{"compound": "monoclinic zirconium oxide", "system": "(Vac_O–Sr_Zr) defect complex, charge -1, spin 1/2, on the O site with 3 Zr at a mean 2.09 Å, about C1 symmetry, nucleus: Zr with 6 O at 2.07 to 2.18 Å, with the most spin", "method": "HSE06 hybrid DFT", "remark": "hardly checked against measurements for such a metal; much of the isotropic part may be the PAW potential's error; the isotropic part is numerically unsure by about 3 MHz; the orbital term is left out, and may be large; the isotropic part lacks core polarization", "isotropic ⁹¹Zr hyperfine coupling a [MHz]": -121}
{"compound": "ordered Hf0.5Zr0.5O2", "space_group": "Pc", "system": "(C_O–Al_Hf) defect complex, polar orthorhombic phase, Hf and Zr in alternate (001) planes, charge 0, spin 1/2, on the O site with 2 Hf and 1 Zr at a mean 2.11 Å, about C1 symmetry, nucleus: Zr with 7 O at 2.03 to 2.78 Å and 1 C at 2.31 Å, 2.31 Å from the atom with the most spin", "method": "r²SCAN on HSE06 geometries", "remark": "the isotropic part is numerically unsure by about 3 MHz; the isotropic part lacks core polarization; in a test radical the isotropic part was over 25% off the all-electron value", "isotropic ⁹¹Zr hyperfine coupling a [MHz]": 14.9}